Simulation summary

When a Si atom (bonded to 4 O at 1.58 to 1.80 Å; 2.6 Å from the defect's centre; 3.8 Å into the amorphous SiO2 from the interface) at an O vacancy (charge +2; 5.4 Å into the amorphous SiO2 from the interface) in a stack of 4H-SiC(1$\bar{1}$00) with an overlayer of SiO$_{2}$ is calculated with HSE06 ΔSCF (remark: atoms' shifts narrowly missed their lab check; one small model of the interface; the frozen core made Si's shifts 12% too large in test molecules), the core-level Si 2p binding-energy shift (relative to the same atom without the defect) is 2.32 eV.
We ran HSE06 ΔSCF on a Si atom (bonded to 4 O at 1.61 to 1.66 Å; 3.8 Å from the defect's centre; 0.8 Å into the amorphous SiO2 from the interface) at interstitial O (charge 0; 1.8 Å into the amorphous HfO2 from the interface) in a stack of amorphous HfO2 on amorphous SiO2 (remark: atoms' shifts narrowly missed their lab check; one small model of the interface; includes a wider rearrangement of the stack; atoms move off their sites; the frozen core made Si's shifts 12% too large in test molecules) and found that its core-level Si 2p binding-energy shift (relative to the mean line inside the amorphous SiO2 without the defect) is 0.23 eV.
When a Si atom (bonded to 1 H at 1.51 Å and 3 Si at 2.35 Å; bonded to the added H; 5.0 Å into the Si from the interface) at a Si vacancy with added 3 H (charge -1; 3.3 Å into the Si from the interface) in a stack of SiO2 on Si(001) (model 3) is calculated with PBEsol ΔSCF on HSE06 geometries (remark: atoms' shifts narrowly missed their lab check; one small model of the interface; the frozen core made Si's shifts 12% too large in test molecules), the core-level Si 2p binding-energy shift (relative to the same atom without the defect) is -0.50 eV, the initial-state part of the Si 2p shift (relative to the same atom without the defect) is -0.57 eV and the final-state (screening) part of the Si 2p shift (relative to the same atom without the defect) is 0.07 eV.